Calculated properties

Crystal, Symmetry, Functional, Magnetic moment [μ_B/atom]
SrSn2Sb2As4, P-3m1, DFT-r2SCAN, 0.0